hafnia (HfO2) (No. 29), v_O-Mg_Hf, charge +1, spin 1/2, on the O site with 3 Hf at a mean 2.10 Å, about C1 symmetry, nucleus: O with 3 Hf at 2.09 to 2.12 Å, 2.62 Å from the atom with the most spin by HSE06 (remark: this charge is never the stable one; the electron may be partly the host's own) → principal ¹⁷O hyperfine value (smallest in size) -0.02 MHz, principal ¹⁷O hyperfine value (middle in size) -0.23 MHz, principal ¹⁷O hyperfine value (largest in size) -16.2 MHz, core-polarization part of the isotropic ¹⁷O hyperfine coupling 4.17 MHz